With optB88-vdW//rev-vdW-DF2, we obtain for an adlayer of atomic Cl on Ni/Si-terminated NiSi(111) (1.16 nm² cell) (remark: not checked against measurements) a mean formation energy per adsorbate (0.9 per nm², against Cl2(g)) of -2.45 eV, a mean formation energy per adsorbate (3.5 per nm², against Cl2(g)) of -2.32 eV, a mean formation energy per adsorbate (5.2 per nm², against Cl2(g)) of -2.19 eV, a mean formation energy per adsorbate (6.9 per nm², against Cl2(g)) of -2.05 eV, a mean formation energy per adsorbate (8.6 per nm², against Cl2(g)) of -1.88 eV and a mean formation energy per adsorbate (10.4 per nm², against Cl2(g)) of -1.73 eV.
Calculations on the NH adlayer on the Mo/Si-terminated (110) surface of tetragonal MoSi2 (1.25 nm² surface supercell) with r2SCAN+rVV10//rev-vdW-DF2 (remark: not checked against measurements; may be too high, as it was run without spin) yield a mean formation energy per adsorbate (0.8 per nm², against NH3(g) and H2(g)) of -0.95 eV, a mean formation energy per adsorbate (2.4 per nm², against NH3(g) and H2(g)) of -0.82 eV, a mean formation energy per adsorbate (5.6 per nm², against NH3(g) and H2(g)) of -0.49 eV and a mean formation energy per adsorbate (8.0 per nm², against NH3(g) and H2(g)) of -0.35 eV.